Computed values

According to r2SCAN meta-GGA, Cu substituting for Zn in La2Rh3Zn [R-3m] (1 in 4) has an a-axis lattice constant of 5.691 Å, a c of 12.05 Å, an average distance from the impurity site to the 6 nearest atoms of 2.593 Å and a lattice volume change on a per-atom basis of -0.730 %. At the HSE06 hybrid DFT level, a sheet of SnI2O6F2 shows an a-axis lattice constant of 5.515 Å, a unit-cell edge length b of 6.187 Å and a thickness excluding van der Waals radii of 2.565 Å. According to r2SCAN meta-GGA, barium incorporated on the lanthanum sublattice in La₃Cu₃Sb₄ [#220] (1 in every 12 substituted) has an a-axis lattice constant of 9.933 Å, an average distance from the impurity site to the 12 nearest atoms of 3.367 Å and a lattice volume change on a per-atom basis of 1.359 %. According to r2SCAN meta-GGA, MnPtCu₂ [#139] has an a-axis lattice constant of 3.738 Å, a c of 7.576 Å, a calculated density of 11.83 g/cm^3, an avg. NN distance r_NN of 2.643 Å and a minimum distance between any two atoms of 2.643 Å. At the r2SCAN meta-GGA level, PdAl [#62] shows an a-axis lattice constant of 6.033 Å, a unit-cell edge length b of 3.047 Å, a c of 6.644 Å, a calculated density of 7.256 g/cm^3, an avg. NN distance r_NN of 2.531 Å and an average distance between Pd and its 10 nearest neighbours of 2.747 Å. In experiments on PdAl (rhombohedral, R-3), the density is 7.75 g/cm³ (298 K, X-ray density, X-ray diffraction). According to r2SCAN meta-GGA, Ca₂AuZn₄Si₃ [#115] has an a-axis lattice constant of 4.100 Å and a c of 10.76 Å. According to DFT (PBEsol), Eu substituting for Sr in SrLa4 [I4/mmm] (1 in 5) has an a-axis lattice constant of 3.674 Å, a c of 26.82 Å, an average distance from the impurity site to the 12 nearest atoms of 3.821 Å and a lattice volume change on a per-atom basis of -1.175 %. At the r2SCAN meta-GGA level, Li₂CoGeS₄ [#7] shows an a-axis lattice constant of 6.215 Å, a unit-cell edge length b of 6.517 Å and a c of 9.991 Å. According to r2SCAN meta-GGA, In substituting for Si in Mg2SiO4 [P-3m1] (25% In) has an a-axis lattice constant of 5.952 Å, a c of 4.949 Å, an average distance from the impurity site to the 4 nearest atoms of 2.027 Å and a lattice volume change on a per-atom basis of 4.030 %. According to r2SCAN meta-GGA, hydrogen incorporated on the oxygen sublattice (next to 2 Zr) in ordered PbZr₀.₅Ti₀.₅O₃ [#8] (1 in every 18 substituted) has an a-axis lattice constant of 5.879 Å, a unit-cell edge length b of 5.864 Å, a c of 8.062 Å, an average distance from the impurity site to the 2 nearest atoms of 2.282 Å and a lattice volume change on a per-atom basis of 0.445 %. According to r2SCAN meta-GGA, HfNb₃C₂N₂ [#8] has an a-axis lattice constant of 12.02 Å, a unit-cell edge length b of 3.085 Å, a c of 5.343 Å, a calculated density of 9.455 g/cm^3, an avg. NN distance r_NN of 2.210 Å and an interaxial angle β in the conventional cell of 115.5 deg. At the r2SCAN+D3(BJ) level, SrH₄O₂Cl₂ [#15] shows an a-axis lattice constant of 11.68 Å, a unit-cell edge length b of 6.368 Å and a c of 6.633 Å.